Crystal & System & Method & Remark & Segregation energy from its most stable site in bulk NiAl (negative if bound) [eV] \\
\hline
interstitial O at the Σ75 (3 $\bar{4}$ 0)/(2 $\bar{1}$1 10) 52.2° asymmetric grain boundary in CsCl-type NiAl & 141 sites prescreened with a machine-learned potential, this one at rank 17 from the most stable, 0.81 solute atoms per square nanometre & RPBE & not checked against measurements; may depend on the cell's size & -1.18 \\